Simulation summary

| formula | space group | case | theory | remark | result |
|---|---|---|---|---|---|
| TiMo3CN3 | P3m1 | B_N (site 2 of 6), with 5.56% boron | r2SCAN | - | lattice constant a 2.891 Å; c-axis length 22.47 Å; ⟨dNN⟩ (dopant site, 6-fold coordination) 2.172 Å; relative change in volume per atom 0.787 % |
| Ca6AsNSb2 | Fm-3m | - | PBEsol | - | average volume per atom 26.5 Å^3/atom |
| CrB-type ZrNi | - | (001) facet, film 8.1 angstroms in thickness | PBEsol | - | density of states N(E) averaged over approximately EF ± 0.2 eV 0.935 states/eV per atom |
| WMo2C3 | P-6m2 | vanadium-on-W substitution, substitution level 1/4 | LDA | - | density of states N(E) averaged over approximately EF ± 0.4 eV 0.256 states/eV per atom |
| Pb2CdS2Se | P-3m1 | (10-10) facet, film 3.6 angstroms in thickness | PBEsol | - | CBM depth below vacuum 4.06 eV |
| SrCu2Sb2 | P4/nmm | (110) facet, film 4.5 angstroms in thickness | r2SCAN+SOC | - | density of states N(E) averaged over approximately EF ± 0.2 eV 0.379 states/eV per atom |
| AlCu2InO4 | P-3m1 | (11-20) surface, 7.8 Å film | r2SCAN | - | E_vac − E_VBM 4.47 eV |
| W2MoO9 | P-3m1 | - | PBEsol | - | ΔEf -2.11 eV per atom |
| NiSi2 | P-3m1 | (0001) facet, film 21.2 angstroms in thickness | PBEsol | - | specific surface energy 1.77 J/m^2 |
| CoNi | R-3m | (10-10) facet, film 4.9 angstroms in thickness | optB88-vdW | - | electron work function 4.45 eV |
| WSeTe | - | neutral Te vacancy in a sheet, 36-atom cell | PBEsol | doubtful | E_vac − E_VBM 4.94 eV |
| Sc2InGaO6 | R3 | O_i^0, 40-atom supercell, elemental reference states | MACE-MPA-0+D3(BJ) (machine-learned potential) | - | formation enthalpy 1.44 eV |
| Ga2AlAsSb2 | Imm2 | (100) facet, film 8.6 angstroms in thickness | PBE+D3(BJ) | - | E_vac − E_VBM 4.69 eV |
| In2Ga2S3Se | Pm | - | PBEsol | - | effective mass of electrons 0.24 m_0 |
| WVS4 | P-6m2 | - | PBE | - | density of states N(E) averaged over approximately EF ± 0.4 eV 0.261 states/eV per atom; spin polarization near the Fermi level -24.32 %; largest atomic spin magnetic moment 0.962 Bohr magnetons |
| HfZrS4 | P21/m | - | PBE+D3(BJ) | - | calculated min. direct gap 0.902 eV |